DFT results

According to r²SCAN+rVV10, the reaction HCOOH → CHO2* + H* (by C-H scission) on bare Cu(111) (0.88 nm² cell) has a Bader charge of the reacting Cu atom at the transition state of 0.11 e, a Bader charge of the reacting C atom at the transition state of 1.45 e and a Bader charge of the reacting H atom at the transition state of -0.08 e.